Calculated properties

Task: estimate the r²SCAN+U result for Cr2LaO8Sr3 [Amm2, #38].
Answer: bulk modulus B_0 151 GPa

Task: estimate the DFT (r2SCAN) result for CuMgP [P-62m, #189].
Answer: bulk modulus B_0 102 GPa

Q: What does DFT (r2SCAN) give for D022 tantalum trialuminide?
A: The bulk modulus B_0 is 143 GPa.

Q: What does DFT (r2SCAN) give for BiGe2La4 [I-42d, #122]?
A: The bulk modulus B_0 is 48 GPa.

Q: What does r²SCAN+rVV10 give for RbCeTeSe [R3m]?
A: The bulk modulus B_0 is 33 GPa.

Task: estimate the r²SCAN+U result for Cs2F12RbV3 [P-1, #2].
Answer: bulk modulus B_0 33 GPa

Task: estimate the DFT (r2SCAN) result for AlCrGd3S7 [P1, #1].
Answer: bulk modulus B_0 64 GPa

Q: What does DFT (r2SCAN) give for Mo2NiTi3 [P4/mmm, #123]?
A: The bulk modulus B_0 is 174 GPa.

Task: estimate the DFT (r2SCAN) result for Rh3PtSn4 [Pm].
Answer: bulk modulus B_0 127 GPa

Q: What does DFT (r2SCAN) give for V6AuGa [Pm-3]?
A: The bulk modulus B_0 is 148 GPa.

Task: estimate the r²SCAN+rVV10 result for Sb4Se3 [R-3m, #166].
Answer: bulk modulus B_0 36 GPa

Task: estimate the DFT (r2SCAN) result for Mn2Si2Tb [I4/mmm, #139].
Answer: bulk modulus B_0 83 GPa

Task: estimate the DFT (r2SCAN) result for N3WY [Ama2, #40].
Answer: bulk modulus B_0 133 GPa

Task: estimate the DFT (r2SCAN) result for Co2Fe2GaInTi2 [P-4m2, #115].
Answer: bulk modulus B_0 140 GPa

Task: estimate the r²SCAN+rVV10 result for VTe2 [R3m].
Answer: bulk modulus B_0 33 GPa

Task: estimate the r²SCAN+U result for F4NiZn [Cmmm, #65].
Answer: bulk modulus B_0 121 GPa